First-principles data

VMgO3 in Cmcm was studied in r2SCAN+U, where its V_zz(Mg) equals -0.186 ×10²¹ V/m², its electric field gradient asymmetry η at the magnesium nucleus equals 0.14, its Mg quadrupolar coupling magnitude equals 0.893 MHz, its highest Mg NQR frequency equals 0.267 MHz, its V_zz(V) equals 7.81 ×10²¹ V/m² and its electric field gradient asymmetry η at the vanadium nucleus equals 0.06.
Within r²SCAN, AuPd3Y2Si4 in P-4m2 is found to have a V_zz(Y) of 2.32 ×10²¹ V/m² and an electric field gradient asymmetry η at the yttrium nucleus of 0.28.
Within r²SCAN, Sn2PdMgSr in I-4m2 is found to have a V_zz(Sn) of -10.9 ×10²¹ V/m² and an electric field gradient asymmetry η at the tin nucleus of 0.49.
Within r²SCAN, Sn6Fe4Mg in I-42m is found to have a V_zz(Mg) of 0.19 ×10²¹ V/m², an electric field gradient asymmetry η at the magnesium nucleus of 0.89, a Mg quadrupolar coupling magnitude of 0.928 MHz, a highest Mg NQR frequency of 0.250 MHz, a V_zz(Fe) of -2.03 ×10²¹ V/m² and an electric field gradient asymmetry η at the iron nucleus of 0.85.
ordered Ba0.5Ca0.5MgIn in P-3m1 was studied in r²SCAN, where its V_zz(In) equals 12.1 ×10²¹ V/m², its electric field gradient asymmetry η at the indium nucleus equals 0.00, its In quadrupolar coupling magnitude equals 226 MHz and its highest In NQR frequency equals 37.7 MHz.
Al14GaSi in Amm2 was studied in r²SCAN, where its V_zz(Ga) equals 2.31 ×10²¹ V/m², its electric field gradient asymmetry η at the gallium nucleus equals 0.04, its Ga quadrupolar coupling magnitude equals 9.56 MHz, its highest Ga NQR frequency equals 4.78 MHz, its V_zz(Si) equals 0.83 ×10²¹ V/m² and its electric field gradient asymmetry η at the silicon nucleus equals 0.12.
Within r²SCAN, Ti3Bi in P21/m is found to have a V_zz(Bi) of 8.61 ×10²¹ V/m², an electric field gradient asymmetry η at the bismuth nucleus of 0.09, a Bi quadrupolar coupling magnitude of 87.8 MHz and a highest Bi NQR frequency of 14.6 MHz.
Within r2SCAN+rVV10, CsH2ICl8 in P-1 is found to have a V_zz(Cs) of 2.13 ×10²¹ V/m², an electric field gradient asymmetry η at the cesium nucleus of 0.94, a Cs quadrupolar coupling magnitude of 0.176 MHz, a highest Cs NQR frequency of 0.034 MHz, a V_zz(H) of 2.28 ×10²¹ V/m² and an electric field gradient asymmetry η at the hydrogen nucleus of 0.01.
Within r²SCAN, ZrNbGe in I4/mmm is found to have a V_zz(Zr) of -5.46 ×10²¹ V/m², an electric field gradient asymmetry η at the zirconium nucleus of 0.00, a Zr quadrupolar coupling magnitude of 23.2 MHz, a highest Zr NQR frequency of 6.97 MHz, a V_zz(Nb) of -1.67 ×10²¹ V/m² and an electric field gradient asymmetry η at the niobium nucleus of 0.93.
Within r2SCAN+rVV10, SnH2F2 in P21 is found to have a V_zz(Sn) of -24.5 ×10²¹ V/m² and an electric field gradient asymmetry η at the tin nucleus of 0.16.
Within r²SCAN, GdSiO4H in P21/c is found to have a V_zz(Gd) of -18.4 ×10²¹ V/m², an electric field gradient asymmetry η at the gadolinium nucleus of 0.90, a Gd quadrupolar coupling magnitude of 566 MHz, a highest Gd NQR frequency of 319 MHz, a V_zz(H) of 3.86 ×10²¹ V/m² and an electric field gradient asymmetry η at the hydrogen nucleus of 0.03.
Within r2SCAN+U, CoSr2TeO6 in P-1 is found to have a V_zz(Sr) of 2.79 ×10²¹ V/m², an electric field gradient asymmetry η at the strontium nucleus of 0.94, a Sr quadrupolar coupling magnitude of 20.6 MHz, a highest Sr NQR frequency of 3.17 MHz, a V_zz(Co) of 8.79 ×10²¹ V/m² and an electric field gradient asymmetry η at the cobalt nucleus of 0.01.